{"formula": "Fm3̄m NbN(100)/F4̄3m InSb(110) stack", "xc": "r2SCAN+rVV10", "shortest interatomic distance across the interface [Å]": 2.90, "interface dipole potential [eV]": -1.76}
{"formula": "Cmcm BaZnOS(010)/F4̄3m AlP(100) stack", "xc": "r2SCAN+rVV10", "ideal work of separation (W_sep) [J m-2]": 0.577, "shortest interatomic distance across the interface [Å]": 2.43, "interface dipole potential [eV]": -1.21}